Calculated properties

Crystal & System & Theory & Remark & Mean tilt angle θ of the tails relative to the surface normal [deg] \\
\hline
bare RuO2(110) & ordered monolayer of the phosphonic acid C18H39O3P (R-PO(OH)2 → RPO3H* + H*, R = octadecyl, H* on a surface anion), 5.1 molecules per nm², 2 per cell & rev-vdW-DF2 & this kind of calculation missed its lab check; r2SCAN+rVV10's magnetism here may be an artefact; such tilts were far too large; not every molecule is bonded to the surface; protons moved, so the layer isn't quite the equation's product; without spin, though the layer may be magnetic & 19 \\
adsorbate-free GaN(10$\bar{1}$0) & ordered monolayer of the carboxylic acid C7HF5O2 (R-COOH → RCOO* + H*, R = pentafluorophenyl, H* on a surface anion), molecules packed at 2.43 per nm², 2 to a cell & rev-vdW-DF2 & this kind of calculation missed its lab check; such tilts were far too large & 60.5 \\
adsorbate-free AlN(10$\bar{1}$0) & ordered monolayer of the thiol C6HF5S (R-SH → RS* + H*, R = pentafluorophenyl, H* on a surface anion), molecules packed at 3.24 per nm², 2 to a cell & rev-vdW-DF2 & this kind of calculation missed its lab check; such tilts were far too large & 66 \\
bare Ta(110) & ordered monolayer of the phosphonic acid C4H11O3P (R-PO(OH)2 → RPO3H* + ½ H2, R = butyl), 3.72 molecules per nm², 2 per cell & rev-vdW-DF2 & this kind of calculation missed its lab check; such tilts were far too large & 48 \\